With EV93, we obtain for Fr3CsBr4Cl4 (Amm2, no. 38) (remark: doubtful) a direction-averaged hole mass m_h (harmonic mean) of 1.408 mₑ.
With PBEsol+D3(BJ), we obtain for Li2ZnCl2Br2 (Cmmm) a direction-averaged hole mass m_h (harmonic mean) of 0.699 mₑ.
With MN15-L, we obtain for Sc2Hf2O5Se2 (I4/mmm, no. 139) a direction-averaged hole mass m_h (harmonic mean) of 0.556 mₑ.
Calculations on ordered GeSe0.5S0.5 (Cm, no. 8) with mBEEF yield a direction-averaged hole mass m_h (harmonic mean) of 0.784 mₑ.
With DFT (PBEsol), we obtain for ordered Cs1.5Rb0.5Te (P-4m2, no. 115) a direction-averaged hole mass m_h (harmonic mean) of 1.769 mₑ, an isotropic shear modulus μ (Hill approximation) of 4.48 GPa, an aggregate Young's modulus Y (VRH) of 11.91 GPa, a C11 of 17.44 GPa and a C12 of 9.33 GPa.
With TASK, we obtain for Ba2SrH3O3Br3 (R3, no. 146) a direction-averaged hole mass m_h (harmonic mean) of 1.844 mₑ.
Calculations on ordered Al0.25Ga0.75P0.5As0.25Sb0.25 (Pmm2, no. 25) with HISS (remark: doubtful) yield a direction-averaged hole mass m_h (harmonic mean) of 0.299 mₑ.
With mBJ, we obtain for ScKTe2 (P-3m1, no. 164) a direction-averaged hole mass m_h (harmonic mean) of 0.369 mₑ.
With DFT (PBEsol), we obtain for CaSiTeO6 (P312, no. 149) (remark: doubtful) a direction-averaged hole mass m_h (harmonic mean) of 3.803 mₑ.
With DFT (PBEsol), we obtain for ordered CdIn1.5Al0.5O4 (R-3m, no. 166) (remark: doubtful) a direction-averaged hole mass m_h (harmonic mean) of 1.578 mₑ.
Calculations on BeGePAs (Cc, no. 9) with DFT-LDA yield a direction-averaged hole mass m_h (harmonic mean) of 0.217 mₑ.
With DFT-LDA, we obtain for CaSiN2 (I-42d, no. 122) a direction-averaged hole mass m_h (harmonic mean) of 1.250 mₑ.